Calculated properties

Calculations on orthorhombic tantalum pentoxide (Ta2O5) in #65 (at 6 GPa) with HSE06 yield a longest Ta–neighbour distance in the first coordination sphere of 2.180 Å and a volume change of -2.342 %. With r²SCAN, we obtain for wolframite-type indium tantalate (uniaxial strain ∥ [010]: -0.5%) a longest Ta–neighbour distance in the first coordination sphere of 2.127 Å and a strain averaged over the two transverse directions of 0.160 %. With HSE06, we obtain for wolframite-type gallium tantalate (+1.2% (001) biaxial strain) a longest Ta–neighbour distance in the first coordination sphere of 2.134 Å and an out-of-plane strain ε⊥ for the (001) orientation of -0.955 %.